Simulation summary

r²SCAN+rVV10 predicts that monoclinic As2S3 (#12) has a C46 of 1.4 GPa.
DFT (r2SCAN) gives Rb2NaTlF6 (C2/m) a number of electrons in occupied 2p states per F atom of 5.7 and an occupied F 2p band center relative to the valence band maximum of -1.02 eV.
r²SCAN+rVV10 predicts that K6Po2Se (Immm) has a V/N of 43.8 Å^3/atom.
hybrid DFT (HSE06) gives CsFeBP2O8(OH) (P21/c) a calculated energy gap of 4.17 eV.
r²SCAN+rVV10 predicts that monoclinic AuBS2 (#15) has a mean net atomic charge of Au from Bader analysis of 0.17 e, a mean net atomic charge of B from Bader analysis of 1.65 e and a mean net atomic charge of S from Bader analysis of -0.91 e.
DFT (r2SCAN) gives hexagonal Ag6La2Y (#191) a Re ε_r at 633 nm wavelength of -10 and an imaginary part of the dielectric function at 633 nm of 8.9.
DFT (r2SCAN) gives tetragonal AsLaRh3 (#107) a number of electrons in occupied 5d states per La atom of 2.0, a band center ε_5d − E_F of occupied La states of -2.58 eV, a number of electrons in occupied 4f states per La atom of 0.2, a band center ε_4f − E_F of occupied La states of -1.56 eV, a number of electrons in occupied 4d states per Rh atom of 8.3 and a band center ε_4d − E_F of occupied Rh states of -2.27 eV.
DFT (r2SCAN) predicts that rhombohedral Ba4O12Pd3Th (#166) has a V/N of 15.2 Å^3/atom.
DFT (r2SCAN) predicts that tetragonal CaRu3V2 (#123) has a modulus of rigidity (G) of 73.4 GPa, a modulus of elasticity of 189 GPa, a Poisson's ratio ν of 0.29, a mass density of 7.99 g/cc, a bulk modulus under hydrostatic loading of 145 GPa and a Ranganathan–Ostoja-Starzewski anisotropy index of 0.44.
DFT (r2SCAN) gives hexagonal Ir3LaMn2 (#191) a plasma frequency of 4.13 eV, an rms electron group velocity at E_F of 4.58 ×10⁵ m/s, an electrical resistivity times electron MFP of 14.1 ×10⁻¹⁶ Ω m², a plasma frequency along the direction where it is lowest of 3.64 eV, a maximum plasma frequency of 4.97 eV and a ρ × λ (best axis) of 9.73 ×10⁻¹⁶ Ω m².
hybrid DFT (HSE06) gives orthorhombic LiNb2O5 (#63) a calculated energy gap of 0.00 eV.
r²SCAN+U gives monoclinic FeLaO6W (#7) a C11 of 267 GPa, a C12 of 129 GPa, a C13 of 138 GPa, a C22 of 259 GPa, a C23 of 108 GPa and a C33 of 270 GPa.
DFT (r2SCAN) gives orthorhombic C5H3BrO2 (#33) a band gap E_g neglecting spin-orbit coupling (r2SCAN) of 2.83 eV.
r²SCAN+rVV10 predicts that tetragonal Au4Ba2GeSb3 (#115) has a mass density of 9.83 g/cc.
DFT (r2SCAN) predicts that monoclinic Ge7N10Sr (#7) has a VB1–VB2 splitting of 0.00 eV.
r²SCAN+rVV10 predicts that triclinic O13Te5Y2 (#2) has a V/N of 15.1 Å^3/atom.